First-principles data

HSE06+D3 gives As4Au4SSe3 (space group P1) a mean separation ⟨d⟩ between selenium and its 3 closest neighbors of 2.481 angstrom.